compound & system & functional & remark & result \\
\hline
interstitial O near the interface of HfO2 on Ge(001) & 0.5 Å into the Ge from interface 1, the upper (001) face of Ge against HfO2, bonded to 2 Ge at charge +2, bonded to 1 Ge + 1 Hf at charge -2 & DFT-HSE06 & one site in one model; one charge is only metastable; includes a wider rearrangement of the stack; the defect moves or rebonds away from this site; not converged with the cell's size; its depth differs with its charge; this method missed its lab check; includes rebonding & ΔQ (0/-2) 30.4 amu^½ Å \\
Si on Hf's site near the interface of monoclinic HfO2(001) on amorphous SiO2 & 3.9 Å into the monoclinic HfO2 from interface 1, at a site bonded to 7 O & DFT-HSE06 & one site in one model; a metastable level; includes a wider rearrangement of the stack; involves a charge at which the stack's own anions bond to each other; this method missed its lab check; includes rebonding & ΔQ (+2/+1) 13.3 amu^½ Å \\